Calculated properties

## TiW7 (100) (P4/mmm)
r2SCAN meta-GGA results
surface energy: 3.38 J/m²

## Sc3PtC4 (110) (Immm)
r2SCAN meta-GGA results
surface energy: 1.60 J/m²

## Mg2CdTe3 (101) (Cc)
r²SCAN+rVV10 results
surface energy: 0.44 J/m²

## Li2RuNbO6 (100) (Pc)
r2SCAN meta-GGA results
remark: may be polar
surface energy: 0.91 J/m²

## Be4BC2N (R-3m), (01-12) surface
r2SCAN meta-GGA results
surface energy: 0.79 J/m²

## NbWMn4 (P63mc), (11-22) surface
r2SCAN meta-GGA results
surface energy: 2.41 J/m²

## SrMo8O12 (110) (P4/mnc)
r2SCAN meta-GGA results
surface energy: 1.02 J/m²

## Co2TiIn (100) (Fm-3m)
r2SCAN meta-GGA results
surface energy: 2.39 J/m²